At the DFT-HSE06 level, Sc$_{2}$Sb in P4/nmm shows a density of states within about 0.2 eV of the Fermi level of 0.694 states/eV per atom.